First-principles data

formula & space group & functional & remark & result \\
\hline
tetragonal LaCrO4 & I41/a, tetragonal & r2SCAN+U & - & site magnetic moment (max.) 0.79 μ_B; saturation magnetisation μ_0M_s 0.15 T; E(lowest non-FM order) − E(FM) 1 meV per magnetic atom \\
GaVI$_3$ & R3c & r2SCAN+rVV10 & - & site magnetic moment (max.) 2.67 μ_B; saturation magnetisation μ_0M_s 0.21 T; E(lowest non-FM order) − E(FM) 2 meV per magnetic atom \\
CrZr$_{15}$O$_7$N$_{17}$ & P1 & DFT (r2SCAN) & the magnetic order is undecided & site magnetic moment (max.) 0.91 μ_B; saturation magnetisation μ_0M_s 0.02 T; E(lowest non-FM order) − E(FM) 0.0 meV per magnetic atom \\
Co$_5$As$_2$ & P6$_3$cm & DFT (r2SCAN) & - & site magnetic moment (max.) 1.52 μ_B; saturation magnetisation μ_0M_s 0.79 T; absolute value of the spin polarization at E$_F$ 44 %; E(lowest non-FM order) − E(FM) 22 meV per magnetic atom \\
Gd$_7$HfV$_7$SiO$_{32}$ & I222 & hybrid DFT (HSE06) & the magnetic order is undecided & site magnetic moment (max.) 6.90 μ_B; saturation magnetisation μ_0M_s 0.13 T; E(lowest non-FM order) − E(FM) -1 meV per magnetic atom \\
V2Fe3Co4Pd9 & P4/mmm & DFT (r2SCAN) & the magnetic order is undecided & site magnetic moment (max.) 3.06 μ_B; saturation magnetisation μ_0M_s 0.71 T; absolute value of the spin polarization at E$_F$ 54 %; E(lowest non-FM order) − E(FM) 4 meV per magnetic atom \\
Fe$_6$Co$_4$AuGa & P4/mmm & DFT (r2SCAN) & - & site magnetic moment (max.) 3.15 μ_B; saturation magnetisation μ_0M_s 0.00 T; absolute value of the spin polarization at E$_F$ 0.00 %; E(lowest non-FM order) − E(FM) -4 meV per magnetic atom \\
NaCaMg$_4$Cr$_4$Si$_5$O$_{20}$(AsO$_4$) & I$\bar{4}$c2 & r2SCANh & - & site magnetic moment (max.) 2.42 μ_B; saturation magnetisation μ_0M_s 0.00 T; E(lowest non-FM order) − E(FM) -1 meV per magnetic atom \\
Ni2TiO4 & Fd-3m & r2SCAN+U+rVV10 & - & site magnetic moment (max.) 1.69 μ_B; saturation magnetisation μ_0M_s 0.65 T; E(lowest non-FM order) − E(FM) 1 meV per magnetic atom \\
Ba$_3$GaO & Pm$\bar{3}$m & DFT (r2SCAN) & - & site magnetic moment (max.) 0.32 μ_B; saturation magnetisation μ_0M_s 0.05 T; absolute value of the spin polarization at E$_F$ 39 %; E(lowest non-FM order) − E(FM) 15 meV per magnetic atom \\
ScTiSb & P4/nmm & r2SCAN+rVV10 & - & site magnetic moment (max.) 0.65 μ_B; saturation magnetisation μ_0M_s 0.00 T; absolute value of the spin polarization at E$_F$ 0.00 %; E(lowest non-FM order) − E(FM) -18 meV per magnetic atom \\
CoHf(BO$_3$)$_2$ & R$\bar{3}$ & hybrid DFT (HSE06) & the magnetic order is undecided & site magnetic moment (max.) 2.67 μ_B; saturation magnetisation μ_0M_s 0.00 T; E(lowest non-FM order) − E(FM) 0.0 meV per magnetic atom \\
TiNb$_3$In$_{10}$ & Amm2 & DFT (r2SCAN) & - & site magnetic moment (max.) 0.66 μ_B; saturation magnetisation μ_0M_s 0.00 T; absolute value of the spin polarization at E$_F$ 0.00 %; E(lowest non-FM order) − E(FM) -14 meV per magnetic atom \\
K$_2$MgSn & P6$_3$/m & DFT (r2SCAN) & the magnetic order is undecided & site magnetic moment (max.) 0.01 μ_B; saturation magnetisation μ_0M_s 0.01 T; absolute value of the spin polarization at E$_F$ 11 % \\
hexagonal Li2MnC & P6/mmm & DFT (r2SCAN) & - & site magnetic moment (max.) 3.02 μ_B; saturation magnetisation μ_0M_s 0.00 T; absolute value of the spin polarization at E$_F$ 0.00 %; E(lowest non-FM order) − E(FM) -132 meV per magnetic atom \\
Cr$_9$Si$_2$O$_{15}$(CH$_3$)$_2$(BO$_3$) & P3 & r2SCAN+U+rVV10 & - & site magnetic moment (max.) 2.38 μ_B; saturation magnetisation μ_0M_s 0.00 T; E(lowest non-FM order) − E(FM) -89 meV per magnetic atom \\